DFT results

r2SCAN ΔSCF on r2SCAN+rVV10 geometries run on bare alpha-Al2O3 (0001), O atom (bonded to C and Si, and to Al of the surface) of intact adsorbed Si(OEt)4, at a coverage of 0.73/nm² (remark: its lab check passed, but had no case like this) finished: O 1s XPS binding energy referred to the vacuum level of the surface before adsorption and calibrated to a single measured peak = 538.95 eV, EB(O 1s) − EB(substrate O 1s) = 3.61 eV, initial-state component of the O 1s binding energy shift with respect to the substrate line = 3.18 eV, O 1s core-level shift from the substrate line (final-state part only) = 0.43 eV
rev-vdW-DF2 run on pseudomorphic Pd on single-layer MoS2 (remark: the same calculation in r2SCAN+rVV10 missed its lab check on wetting) finished: incremental formation energy per atom of layer 1 vs. unstrained bulk metal (negative values indicate wetting) = 1.21 eV, ΔEf (ML 2) per atom vs. unstrained bulk metal = 0.37 eV, ΔEf (ML 3) per atom vs. unstrained bulk metal = 0.22 eV, Δγ = (EML/sub − E_sub − N E_bulk)/A = 2.23 J/m^2, first-layer binding energy per atom with respect to isolated gas-phase atoms (positive if bound) = 2.81 eV
transition-state theory on optB88-vdW//r2SCAN+rVV10 run on amorphous Si3N4 with 4.3 NH2 and 4.3 NH per nm², reaction N-H* + HfCp(NMe2)3 → N-Hf(C5H5)(NMe2)2* + HNMe2 (HfCp(NMe2)3 = (cyclopentadienyl)tris(dimethylamido)hafnium) at a full inhibitor layer of butylamine (bound by BuNH2 → C4H11N*; 1.7 per nm²), 1.16 nm² cell, gas at 10 Pa (remark: not checked against measurements; a spectator ligand has slipped on or left its metal; an unconfirmed saddle; its edge-sharing tetrahedra may be unusually reactive; one patch of a glass that a learned potential made; the separated products may be too high; the slab has a lower form; with estimated vibrations) finished: log10 of the site-normalized net reaction rate in s⁻¹ at 150 °C, with competing channels neglected = -3.3, log10 of the site-normalized net reaction rate in s⁻¹ at 250 °C, with competing channels neglected = -3.4, log10 of the site-normalized net reaction rate in s⁻¹ at 350 °C, with competing channels neglected = -3.7
HSE06 on r2SCAN geometries run on amorphous InGaZnO4, O atom (bonded to 2 Ga and 1 Zn; 3.88 Å from the defect) at interstitial H (charge -1; as a hydroxyl; nearest metals In at 2.4 Å, Zn at 2.5 Å, Ga at 2.6 Å, Zn at 2.9 Å and In at 3.0 Å) (remark: such values missed their lab check; a learned potential made the glass; the structure isn't a minimum in HSE06; it may ionize in a larger cell; metals trap two of the electrons, and in HSE06 such forms are almost never as stable as charge +1) finished: ¹⁷O NMR quadrupolar coupling parameter C_Q = 5.50 MHz
r2SCAN+rVV10 run on bare (111) face of copper, reaction [C2H5O]* + Hf(NMe2)4 → NMe2* + [C2H5O]Hf(NMe2)3 (Hf(NMe2)4 = tetrakis(dimethylamido)hafnium) at a full inhibitor layer of ethanol (bound by EtOH → C2H5O* + ½ H2; 4.7 per nm²), lateral cell area: 1.48 nm² (remark: not checked against measurements; from a constrained structure, not a true saddle) finished: ETS relative to the separated reactants = -0.14 eV, activation energy from the adsorbed state = 0.50 eV
PBEsol on rescaled r2SCAN geometries (VASP) run on SiC (carborundum) (space group P6_3mc), Te_Si substitutional defect at a (0001) double Shockley SF (DSSF) with (6,2) stacking, 4H polytype, Zhdanov symbol read towards the Si-terminated face, charge state q = 0 (remark: not checked against measurements; the charge may not stay on the guest; a lower structure may be missing) finished: segregation energy at the site closest to the fault plane (relative to the bulk hexagonal site, negative if bound) = -0.719 eV
optB88-vdW//rev-vdW-DF2 run on loss of one O atom from adsorbed HCOOH to the Rh(111) surface, leaving CHOH* and O* (remark: the same calculation in rev-vdW-DF2 missed its lab check) finished: forward activation barrier from the adsorbed reactant = 1.04 eV, ETS relative to the gas-phase reactant = 0.27 eV
PBEsol on r2SCAN geometries run on MoP (molybdenum monophosphide) (space group P-6m2), Ru diffusion by exchange with a vacancy, occupying the Mo lattice site, associated with a missing Mo atom (remark: not checked against measurements; a structure wasn't relaxed in its final electronic state; a saddle isn't fully relaxed; activation energies built on it missed their lab check) finished: migration barrier within the (001) plane = 4.09 eV, upper bound on the barrier to 3D long-range migration, Em = 5.77 eV, peak energy of the highest impurity–vacancy exchange step, measured from the most strongly bound impurity–vacancy pair = 2.65 eV
ωB97M-V//ωB97X-D3(BJ) run on electron-impact ion-pair formation from gas-phase AuF3 giving AuF2⁺ and F⁻ (remark: not checked against measurements) finished: minimum energy thermochemically required for the reaction at 0 K = 10.45 eV
ωB97X-D3(BJ) run on gaseous GeCl4(NMe3)⁺, doublet, in loosely held pieces, cation of: tetrachloro(trimethylamine)germanium finished: zero-point energy = 3.443 eV
RPBE on r2SCAN geometries run on Cu_Ta substitutional defect in amorphous Ta50N32O18, averaged over sites (remark: not checked against measurements; a learned potential made the glass; only 2 sites gave a value; sites were chosen for an easy hop of the host's atom) finished: Em (hop into adjacent Ta vacancy) = 0.84 eV, Q − Q_self for the vacancy hop, with Ta as the self-diffusing atom (barrier difference less binding) = -0.89 eV
DFT (PBEsol) run on Mo2 adsorbed on single-layer 1T-PtSe2, most stable configuration found, no reaction with the surface (remark: the same calculation in r2SCAN+rVV10 missed its lab check; rests on an intact structure that is metastable against reacting with the surface) finished: formation energy per atom relative to the bulk metal = 3.71 eV, mean adsorption energy per atom relative to free atoms (positive = exothermic) = 3.40 eV